* Ge2 Rh1 Y2 in P4/mbm, tetragonal: DFT-r2SCAN permittivity at 633 nm (ε1) 9.1, permittivity at 633 nm (ε2) 15
* F6 Fe1 Nb1 in P1̄, triclinic: r2SCAN+U effective density of valence states at 300 K 2.4e+20 per cm³, distance to the next valence band of its spin 1.24 eV